DFT results

Compound & Symmetry & Theory & Remark & Result \\
\hline
BaGa3Ge & I4mm, No. 107 & r²SCAN, from the optical spectrum & - & plasma energy of the free electrons 4.66 eV \\
MgZrF6 & R-3, No. 148 & r²SCAN & - & volume 15 Å³ per atom \\
CdICl & P3m1, No. 156 & r²SCAN+rVV10 & - & net magnetic moment 0.0 μB per atom \\
Tl2Sn2S3 & C2/c, No. 15 & r²SCAN & - & mean electron effective mass 0.34 electron masses \\
Ca5P8 & C2/m & HSE & - & calculated least direct gap 1.91 eV \\
MgNb2CN2 & P-3m1, No. 164 & a learned potential, quasi-harmonic to first order, on a structure that the potential relaxed and DFT didn't & - & mean linear thermal expansion at 300 K by a learned potential 7.4 10⁻⁶/K; mean linear thermal expansion from 300 to 1000 K by a learned potential 8.9 10⁻⁶/K; mean Grüneisen parameter at 300 K by a learned potential 1.88; thermal pressure coefficient at 300 K by a learned potential 5.38 MPa/K; thermal expansion along a at 300 K by a learned potential 6.8 10⁻⁶/K; thermal expansion along b at 300 K by a learned potential 6.8 10⁻⁶/K \\
HB4O5F3 & Pc & r²SCAN & - & volume 9 Å³ per atom \\
SrZnCl4 & I41/a, No. 88 & HSE06, on the structure from r²SCAN+rVV10, of the electrons alone, at long wavelengths & - & birefringence in HSE06 0.018; refractive index in HSE06 1.721 \\
RbCdScTe3 & R3m, No. 160 & r²SCAN & - & electronic permittivity 6.86; lowest optical vibration 31 cm⁻¹; highest vibration at Γ, with the longitudinal shift 231 cm⁻¹; largest principal refractive index 2.73; largest principal Born charge of Sc 4.59 e \\
BaOsCl6 & R-3m & r²SCAN+rVV10 & - & calculated least direct gap 0.65 eV \\
BaAl2TeI6 & P-1, No. 2 & r²SCAN+rVV10 & - & formation energy -1.1 eV per atom \\
AlPSe4 & I222, No. 23 & r²SCAN+rVV10 with independent particles and HSE06's gap, where absorption reaches 1 per μm & by direct transitions alone, 0.68 eV above the indirect gap & photon energy at which absorption reaches 1 per μm 2.89 eV \\